Calculated properties

Compound; Case; Theory; Height h of Br above the top atoms of the bare surface [Å]; Br displacement from the ideal lattice site [Å]; Br–Ti NN distance [Å]; Br–Al NN distance [Å]; Bader net atomic charge Q(Br) [e]; Largest host-lattice atomic displacement u_max [Å]
one bromine atom replacing aluminum in the outermost plane of the aluminum-terminated (110) face of gamma-TiAl; indices given with respect to the four-atom unit cell; rev-vdW-DF2; 0.31; 0.31; 2.91; 2.94; -0.75; 0.14